{"compound": "(100)-oriented tetragonal ordered InAs0.2Sb0.8 surface", "space_group": "I-4", "system": "15.2 Å thick film", "method": "hybrid DFT (HSE06)", "calculated VBM–CBM gap [eV]": 1.08}
{"compound": "hexagonal Hf2GaC", "space_group": "P63/mmc", "system": "zinc incorporated on the gallium sublattice, 1 of 8 replaced", "method": "r2SCAN+SOC", "electronic density of states near the Fermi level (within about 0.4 eV) [states/eV per atom]": 0.329}